First-principles data

1. KRh2P2(101) slab (space group No. 139), 7.4 Å thick film: vdW-DF-cx work function 4.3 eV
2. HfVGa, (100) film, about 9 Å thick (on the ordered crystal's own axes): HSE06 work function 3.9 eV
3. Mg4In3 (space group P63/m), (0001) surface, 13.2 Å film: r²SCAN work function 3.7 eV
4. SrPt3Si2(10-10) slab (space group No. 194), 3.6 Å thick film: PBEsol work function 4.0 eV